DFT results

formula  case  theory  remark  result
adsorbed H2S on Ge(110):H with every surface Ge site bearing one H  molecular adsorption, coverage 0.74 nm⁻²  r2SCAN+rVV10  -  min. nonbonded d(S···H), S in adsorbate, H in surface 2.96 Å; largest adsorption-induced change in S-H bond length 0.001 Å
aqueous [Ta(NO3)(OH)4(H2O)] complex  distorted octahedral, singlet, ligand bound by 1 O; ligand, in any protonation state: nitrate  ωB97M-V/SMD//B3LYP-D4 with no outer waters  -  intrinsic atomic orbital partial charge on tantalum 2.00 e; total IAO charge on coordinated NO3 -0.72 e; mean IAO partial charge on the OH ligands -0.36 e; total IAO partial charge of the H₂O ligand 0.15 e; charge of the most positive hydrogen atom in the intrinsic atomic orbital basis 0.438 e
gaseous GaCl2(NSi2H6)  name: dichloro(disilylamido)gallium  r2SCAN-D4//ωB97X-D3(BJ)  not checked against measurements  first adiabatic ionization energy 9.15 eV; vertical electron affinity EA_v 0.35 eV; AEA 1.83 eV; first VDE of the corresponding monoanion 3.16 eV
amorphous Si3N4 with surface densities of 4.3 NH2 and 4.3 NH per nm²  (dimethylamino)dimethyl(octyl)silane adsorbed, 2.33 nm² periodic slab model  transition-state theory on optB88-vdW//r2SCAN+rVV10  not checked against measurements; one patch of a glass that a learned potential made; the slab has a lower form  Ea(molecular desorption, 250 °C) in the Arrhenius rate law 1.23 eV; 150 °C rate constant for desorption as the intact molecule, as log10(k/s⁻¹) 5.5; 250 °C rate constant for desorption as the intact molecule, as log10(k/s⁻¹) 8.3; 350 °C rate constant for desorption as the intact molecule, as log10(k/s⁻¹) 10.2; 450 °C rate constant for desorption as the intact molecule, as log10(k/s⁻¹) 11.5
gas-phase reaction SnCl3(NHtBu) → SnCl3(NH2) + Me2C=CH2  -  ωB97M(2)//PBE0-D3(BJ)  not checked against measurements  Δ‡H at 298 K (one step) 272.6 kJ mol⁻¹
gaseous SiHFCl2  name: dichlorofluorosilane  ωB97M-V//ωB97X-D3(BJ)  -  cation relaxation energy (E_relaxed − E_neutral geometry) -0.67 eV
scandium-doped wurtzite GaN (8.33% of cation sites)  (0001) film, -3% biaxial strain, Ga44Sc4N48 SQS cell, homogeneous polarization switching via the h-BN-like structure  r2SCAN+rVV10  -  Psp (half the switching charge along c) 143.7 μC/cm2; average displacement of the anions with respect to the cations 1.380 Å; effective charge per anion over the polarization reversal path -2.87 e
the reaction OH* → H* + O* on N/Ti-terminated TiN(100)  -  r2SCAN+rVV10//rev-vdW-DF2  the same calculation in rev-vdW-DF2 missed its lab check  activation energy (Ea) relative to the adsorbed reactant state 1.13 eV
dimer-reconstructed Si(100)-(2×1) surface with each dimer atom capped by one Cl  etch step (*Si)2SiCl2 → the surface without it + SiCl2(g) (SiCl2 leaving; once the site has reacted with 1 HCl), in-plane supercell area: 1.18 nm2  rev-vdW-DF2//r2SCAN+rVV10  r2SCAN+rVV10 missed its lab check on barriers; includes the strain of a crowded layer  energy barrier 2.01 eV; reverse barrier from the adsorbed products 0.18 eV; max_(i<j) (Ej − Ei) along the reaction path, including desorption 2.36 eV
S substituting for Si at the coincidence interface of tetragonal WSi2(110) with Si-terminated 3C-SiC(111)  solute on the most open Si site, one per 0.71 nm², 4:9 cell match, 0.2° rotation, SiC strain -1.7% and -2.5%  DFT (r2SCAN)  not checked against measurements; an idealized interface, with no sites tried inside the SiC  solute segregation energy, referenced to a substitutional site in bulk WSi2 (negative values favour segregation) -2.79 eV
a-In–Ga–Zn–O with cation ratio In:Ga:Zn = 1:2:1  Ga atom (bonded to 5 O; 3.95 Å from the defect) at an O vacancy holding one H (charge +1; as H on metal; the missing O was bonded to 3 Ga; nearest metals Ga at 1.9 Å, Ga at 2.3 Å, Ga at 2.3 Å, Zn at 2.5 Å and Ga at 3.4 Å)  DFT (r2SCAN)  such values missed their lab check; a learned potential made the glass  nuclear quadrupole coupling constant C_Q of ⁷¹Ga 20.2 MHz; quadrupole asymmetry parameter η 0.70
Ta in place of one Ru atom in the top plane of the stepped Ru(10-15) surface  -  BEEF-vdW on rescaled rev-vdW-DF2 geometries  the same calculation in rev-vdW-DF2 missed its lab check on pure metals  formation energy of substitutional Ta on the Ru site (referenced to the elemental solids) -0.79 eV; solute segregation energy (zero at the corresponding site 3.9 Å deep, negative where this site is more stable) 0.12 eV
tBuNH2 adsorbed on bare C54-TiSi2(001)  coverage 0.64 per nm², intact  r2SCAN+rVV10  not checked against measurements; the thin slab distorts; the surface is metastable, as it has a lower form  binding energy to the surface (negative if bound) -1.50 eV
the gas-phase dissociation CH2NMe2⁺ → MeN=CH2 + CH3⁺  parent molecule: dimethylaminomethyl radical  ωB97M-V//ωB97X-D3(BJ)  not checked against measurements  fragmentation energy at 0 K 5.10 eV
gaseous Ir(NH2NH)F5  -  ωB97X-D3(BJ)  spin-contaminated  total dipole moment 10.39 D
reaction C2F5Cl(g) + e⁻ → CF2Cl(g) + CF3⁻(g)  parent molecule: chloropentafluoroethane  r2SCAN-D4//ωB97X-D3(BJ)  not checked against measurements  0 K thermochemical limit for the reaction 2.09 eV
perovskite compound PrScO3  Pnma symmetry, zero-stress reference cell, pseudo-cubic basis c ≥ b ≥ a, single domain, fixed-cell response at 0 K  DFT (LDA)  -  minimum principal static relative permittivity 22.3; intermediate principal value of the static permittivity tensor 23.6; ε_static (largest eigenvalue) 25.8
a-In–Ga–Zn–O with cation ratio In:Ga:Zn = 1:3:6  O atom (bonded to 4 Zn; 3.22 Å from the defect) at an O vacancy (charge +2; the missing O was bonded to 2 Ga and 1 Zn; nearest metals Ga at 1.8 Å, Zn at 2.0 Å, Ga at 2.7 Å, Zn at 3.0 Å and Zn at 3.5 Å)  LAK on r2SCAN geometries  such values missed their lab check; a learned potential made the glass; includes a lasting rearrangement of the glass  ¹⁷O C_Q 1.51 MHz
gas-phase reaction LaCp3(NCMe) → LaCp3 + MeCN  NCMe: acetonitrile  a collision-limit estimate on CCSD(T)//PBE0-D3(BJ)  not checked against measurements  maximum possible log10 k∞ at 200 °C, k∞ in s⁻¹ 9.4; maximum possible log10 k∞ at 300 °C, k∞ in s⁻¹ 10.8; maximum possible log10 k∞ at 400 °C, k∞ in s⁻¹ 11.7
Si0.5Ge0.5(100)-2×1 with 1 ML of H (one on every dimer atom)  Cl atom (in Cl3Hf; bonded to Hf; one of 3 alike) of the adsorbed product of the step Si-H* + HfCl4 → Si-HfCl3* + HCl, adsorbed at an areal density of 0.82/nm²  r2SCAN+rVV10  one random arrangement of the alloy; the product may have lower forms  Cl-Hf bond distance 2.30 Å; vertical offset Δz from the highest non-H atom of the pre-adsorption surface 2.8 Å
NH3* → NH2* + H* on Mo(110) precovered with 3.6 Br/nm²  periodic surface cell of 1.12 square nanometres  rev-vdW-DF2  this method missed its lab check on clean surfaces' barriers  activation energy (Ea) relative to the adsorbed reactant state 0.72 eV; transition-state energy relative to the separately adsorbed products 1.51 eV; transition-state destabilization relative to the clean surface, both energies referenced to the gas (positive = less stable) -0.01 eV
α-cristobalite SiO2(101) with 4.9 Q³ silanols/nm²  Si atom (in C4H12NSi; bonded to N and 2 C, and to O of the surface) of the adsorbed product of the step O-H* + SiMe2(NMe2)2 → O-SiMe2(NMe2)* + HNMe2, adsorbed at an areal density of 0.61/nm²  HSE06 ΔSCF on r2SCAN+rVV10 geometries  not checked against measurements; the product may have lower forms  silicon 2p3/2 binding energy minus that of silicon bonded to 2 nitrogen and 2 carbon atoms in gaseous SiMe2(NMe2)2 1.10 eV
bare Cu(111) slab  O atom (in C3H9GeO3; bonded to C and Ge) of reacted Ge(OMe)4 (split into C3H9GeO3 (on Cu) and CH3O (on Cu)), adsorbed at an areal density of 1.14/nm²  PBEsol ΔSCF on r2SCAN+rVV10 geometries  its lab check passed, but had no case like this; other products may be lower  Fermi-referenced O 1s XPS binding energy calibrated to a single measured peak 531.53 eV
amorphous HfO2 with 6.7 F per nm²  C atom (bonded to H and 2 C; one of 3 alike) of intact adsorbed pyridine, coverage 0.84 per nm²  HSE06 ΔSCF on r2SCAN+rVV10 geometries  not checked against measurements; one small patch, and a learned potential made the glass; the surface is metastable, as it has a lower form  core-level C 1s binding-energy shift (relative to C bonded to H and 2 C in gaseous pyridine, 1.39 and 1.39 Å from its heavy neighbours) 0.23 eV
W(110) (clean surface)  H2 adsorbed on a full inhibitor layer of trimethoxy(propyl)silane (bound by Si(nPr)(OMe)3 → SiC5H13O2* + CH2O* + ½ H2; 2.0 per nm²), 1.48 nm² periodic slab model  transition-state theory on rev-vdW-DF2//r2SCAN+rVV10  r2SCAN+rVV10 missed its lab check on layers' densities and losses; the reference surface relaxed to a lower form  150 °C rate constant for desorption as the intact molecule, as log10(k/s⁻¹) 12.0; 250 °C rate constant for desorption as the intact molecule, as log10(k/s⁻¹) 12.0; 350 °C rate constant for desorption as the intact molecule, as log10(k/s⁻¹) 11.9; 450 °C rate constant for desorption as the intact molecule, as log10(k/s⁻¹) 11.8
fcc Rh Σ5 (210)[001] symmetric tilt grain boundary with Co segregant  solute in place of Rh, solute density per area 3.1 nm⁻²  PBEsol + Landauer transport  the same calculation in r2SCAN missed its lab check on pure metals' clean boundaries; what a magnetic solute adds depends strongly on the functional; may not be converged  ΔγGB (specific resistance change from the clean GB) 0.082 fΩ m²; AR 0.400 fΩ m²; mean probability of electron backscattering at the interface 48.3 %; Landauer conductance per unit area 1.210 ×10¹⁵ S/m²
a-Ta2O5 with a surface OH coverage of 4.7 per nm²  H2O adsorbed on a full inhibitor layer of butanethiol (bound by BuSH + OH* → C4H9S* + H2O; 3.1 per nm²), 1.27 nm² periodic slab model  transition-state theory on r2SCAN+rVV10  this method missed its lab check on layers' densities and losses; one patch of a glass that a learned potential made; the slab has a lower form  Ea(molecular desorption, 250 °C) in the Arrhenius rate law 0.84 eV; log10(A_des / s⁻¹) for molecular desorption at 250 °C 16.7; 150 °C rate constant for desorption as the intact molecule, as log10(k/s⁻¹) 6.7; 250 °C rate constant for desorption as the intact molecule, as log10(k/s⁻¹) 8.6; 350 °C rate constant for desorption as the intact molecule, as log10(k/s⁻¹) 9.9; 450 °C rate constant for desorption as the intact molecule, as log10(k/s⁻¹) 10.8
amorphous InGaZnO4  O atom (bonded to 2 In, 1 Ga and 1 Zn; 3.02 Å from the defect) at an O vacancy holding one H (charge -1; as H on metal; the missing O was bonded to 1 Ga and 3 Zn; nearest metals Zn at 1.8 Å, Zn at 1.9 Å, Zn at 2.0 Å, Ga at 3.0 Å and In at 3.3 Å)  DFT (r2SCAN)  not checked against measurements; a learned potential made the glass; it may ionize in a larger cell; metals trap two of the electrons, and in HSE06 such forms are almost never as stable as charge +1; without the cell's charged background, about 0.2 eV higher per unit of positive charge; with the core hole its sign may differ  ΔEB(O 1s, initial state) with respect to the pristine-film O average 0.33 eV; initial-state contribution to the O 1s binding energy shift, referenced to the same atom with no defect present -0.05 eV
wurtzite-type Ga0.75Sc0.25N containing O at 12.5% of anion sites and charge-balancing cation vacancies at 4.17% of cation sites  σ = 0, single SQS configuration, Ga34Sc12N42O6  r2SCAN+rVV10  -  average Born effective charge of Ga perpendicular to the c axis 2.69 e; mean Z*∥(Ga), parallel to c 2.78 e; average Born effective charge of Sc perpendicular to the c axis 3.08 e; mean Z*∥(Sc), parallel to c 3.20 e; average Born effective charge of N perpendicular to the c axis -2.74 e; mean Z*∥(N), parallel to c -2.75 e
perovskite compound SrTiO3  (001) film at +3% biaxial strain, space group Ima2, pseudocubic axes a ≤ b, single domain at 0 K and fixed strain  r2SCAN+rVV10 with PBEsol's Born charges and ε∞  this method missed its lab check; the cell is polar, so this may be a frozen ferroelectric's response; omits the quantum motion that keeps real SrTiO3 non-polar  average static dielectric constant 51.9; static relative permittivity along the film normal 64.1; static dielectric constant along a 45.8; static εr along b 45.8; static dielectric constant along c 64.1
near-interfacial V_O in an amorphous Al2O3/InGa3Zn2O8 bilayer, both layers amorphous  5.0 Å from interface 2 in a-InGa3Zn2O8, coordinated by 2 Ga and 2 Zn, EF at the a-InGa3Zn2O8 VBM, chemical potential referenced to O2 molecules  hybrid DFT (HSE06)  one site in one model; not checked against measurements  formation energy (q = +1) 1.33 eV; formation energy (q = 0) 3.78 eV
tetragonal (P42/nmc) Hf0.5Zr0.5O2 with Al on 6.25% of the cation sites and compensating vacancies on 1.56% of the O sites  clamped to the polar phase's (001) plane at 0% biaxial strain, in its own lowest orientation, one quasi-random Hf15Zr15Al2O63 cell  DFT (r2SCAN)  the same calculation in r2SCAN+rVV10 missed its lab check; the tetragonal cell is distorted, and is tetragonal only on average  relative energy (polar Pca2_1 film = 0) 11.8 meV per formula unit